U₃Si₂C₂ (space group I4/mmm); r²SCAN; Im ε_inter at ħω = 0.5 eV 38; Im ε_inter at ħω = 0.75 eV 35; Im ε_inter at ħω = 1 eV 33; Im ε_inter at ħω = 1.25 eV 30; Im ε_inter at ħω = 1.5 eV 28; Im ε_inter at ħω = 2 eV 23
HfZrSbAs (space group P6₃mc); r²SCAN; Im ε_inter at ħω = 3 eV 16; Im ε_inter at ħω = 5 eV 9.3
Y5Ge4 (space group Cmce); r²SCAN; Im ε_inter at ħω = 3 eV 11; Im ε_inter at ħω = 5 eV 9.9
CaNiBi₂ (space group P4/nmm); r2SCAN+rVV10; Im ε_inter at ħω = 3 eV 5.4; Im ε_inter at ħω = 5 eV 8.5